Computed values

Within r2SCAN, the La-Ni-Pd-Ga compound La2Ni4PdGa3 (No. 115) is found to have a states at the Fermi level per eV per atom of its element (La 5d) of 0.66, a states at the Fermi level per eV per atom of its element (La 4f) of 0.084, a states at the Fermi level per eV per atom of its element (Ni 3d) of 0.62, a states at the Fermi level per eV per atom of its element (Pd 4d) of 0.32, a states at the Fermi level per eV per atom of its element (Ga 4s) of 0.074 and a states at the Fermi level per eV per atom of its element (Ga 4p) of 0.54. Within r2SCAN, the Y-Zr-Zn compound Y4ZrZn5 (No. 123) is found to have a states at the Fermi level per eV per atom of its element (Y 4d) of 1.28, a states at the Fermi level per eV per atom of its element (Zr 4d) of 0.71 and a states at the Fermi level per eV per atom of its element (Zn 3d) of 0.018.